DFT results

[mTASK] S6Sn2Zr (P-31m), atomically thin sheet, thickness 1 layer (remark: doubtful): hole mass (harmonic mean over directions) = 0.578 m_e
[GGA-PBEsol] Ca2Mg3O6Sr (C2/m): hole mass (harmonic mean over directions) = 0.855 m_e, energy of mixing from SrCa5O6 and SrMg5O6 in the C2/m structure = 52.58 meV/atom
[MS-B86bl] ZrTeS4 (C2/m), sheet, 5 layers: hole mass (harmonic mean over directions) = 0.255 m_e
[r2SCAN+D3(BJ)] InSe (indium monoselenide) (Cmcm): hole mass (harmonic mean over directions) = 0.228 m_e; vs experiment: InSe (γ, R3m): hole mass 0.17 m_e (along c, photoluminescence)
[rSCAN] GeO8SiSr4 (Cmmm) (remark: doubtful): hole mass (harmonic mean over directions) = 1.431 m_e
[r²SCAN] CsKTe3 (Cmc2_1) (remark: doubtful): hole mass (harmonic mean over directions) = 1.542 m_e
[r²SCAN] CsI5Rb4 (R-3m): hole mass (harmonic mean over directions) = 1.277 m_e
[rVV10] BrCa4Cl3F2H2 (Fmm2) (remark: doubtful): hole mass (harmonic mean over directions) = 1.302 m_e
[HSE] H8SeSr8Te3 (C2/m) (remark: doubtful): hole mass (harmonic mean over directions) = 0.631 m_e
[r²SCAN] CsGaSe2 (C2/c): hole mass (harmonic mean over directions) = 1.538 m_e
[GGA-PBEsol] BeCdHgTe3 (Cm): hole mass (harmonic mean over directions) = 0.159 m_e, shear modulus (Hill average) = 19.42 GPa, Young's modulus (Hill average) = 51.15 GPa, Poisson's ratio (Hill average) = 0.317, longitudinal speed of sound in a polycrystal = 3.315 km/s
[GGA-PBEsol] cubic perovskite CsCdBr3 (Pm-3m) (remark: doubtful): hole mass (harmonic mean over directions) = 0.462 m_e
[rev-vdW-DF2] AlCrSe3 (Cmc2_1): hole mass (harmonic mean over directions) = 1.440 m_e, largest spin moment on one atom = 2.946 μB
[MGGAC] Cs2AlF5 (cesium pentafluoroaluminate) (P4/mmm): hole mass (harmonic mean over directions) = 4.979 m_e
[GGA-PBEsol] LaO6Sc2Y (Pmn2_1) (remark: doubtful): hole mass (harmonic mean over directions) = 1.033 m_e
[rVV10] Mo4Se10W (Cm), atomically thin sheet, 2-layer-thick film: hole mass (harmonic mean over directions) = 1.267 m_e
[rVV10] HfS8Ti2Zr (P-1) (remark: doubtful: the gap is so narrow that the bands may be inverted): hole mass (harmonic mean over directions) = 0.595 m_e
[EV93] BeIn2N4Si (I-42m): hole mass (harmonic mean over directions) = 0.457 m_e
[r²SCAN] BaAl2Ti2O8 (P-3) (remark: doubtful): hole mass (harmonic mean over directions) = 3.789 m_e
[SCAN] AlLaNb2O8 (P2) (remark: doubtful): hole mass (harmonic mean over directions) = 1.322 m_e
[SCAN+rVV10] KN3 (potassium azide) (R-3m): hole mass (harmonic mean over directions) = 2.369 m_e
[r²SCAN] Pb5S2SeTe2 (Imm2): hole mass (harmonic mean over directions) = 0.136 m_e
[r²SCAN] CsBrClF (P63mc) (remark: doubtful): hole mass (harmonic mean over directions) = 4.715 m_e
[r2SCAN+D3(BJ)] GaSF (P3m1): hole mass (harmonic mean over directions) = 1.850 m_e
[r²SCAN] CaGa2B2O7 (R-3c) (remark: doubtful): hole mass (harmonic mean over directions) = 8.438 m_e
[GGA-PBEsol] Al5As3Sb2 (Imm2): hole mass (harmonic mean over directions) = 0.307 m_e, shear modulus (Hill average) = 34.38 GPa, Young's modulus (Hill average) = 87.34 GPa, Poisson's ratio (Hill average) = 0.270, Vickers hardness (empirical estimate) = 5.191 GPa
[r2SCAN+D3(BJ)] HNbPo2 (R3m): hole mass (harmonic mean over directions) = 0.366 m_e
[r2SCAN+D4] AlAs2Ga3P2 (P-1): hole mass (harmonic mean over directions) = 0.243 m_e, energy of mixing from Ga2PAs and Al2PAs in the P21/m structure = -6.337 meV/atom
[HSE] Ba2SrCaS4 (P2/m): hole mass (harmonic mean over directions) = 0.551 m_e
[r²SCAN] AgIn2NaTe4 (I-42m): hole mass (harmonic mean over directions) = 0.304 m_e
[HSE] Ba4BiHg4K4Sb3 (P-43m): hole mass (harmonic mean over directions) = 0.309 m_e, energy of mixing from KBaHgBi and KBaHgSb in the F-43m structure = 0.119 meV/atom
[TASK] GaIn5Se5Te (Cm): hole mass (harmonic mean over directions) = 0.375 m_e